Simulation summary

Calculations on monoclinic Ag3P11 (Cm) with HSE06 yield a computed max. energy gap near EF of 1.447 eV and a computed E_gap (HOMO-LUMO) of 1.447 eV.
Calculations on tetragonal Rh3MnTi4 (P4/mmm) with PBEsol yield an atomic volume of 14.0 Å³ per atom.